Compound; Symmetry; System; Theory; Remark; Separation of the neighboring copper atoms pulled apart most under tensile loading to 33% strain [Å]; Separation of the neighboring copper atoms pulled apart most under tensile loading to 36% strain [Å]; Separation of the neighboring copper atoms pulled apart most under tensile loading to 39% strain [Å]; Separation of the neighboring copper atoms pulled apart most under tensile loading to 42% strain [Å]; Separation of the neighboring copper atoms pulled apart most under tensile loading to 45% strain [Å]; Separation of the neighboring copper atoms pulled apart most under tensile loading to 48% strain [Å]
cubic Cu (copper); #225; under uniaxial strain perpendicular to (110), in-plane lattice parameters fixed; r2SCAN meta-GGA; past the first instability in r2SCAN; 3.361; 3.436; 3.512; 3.588; 3.664; 3.740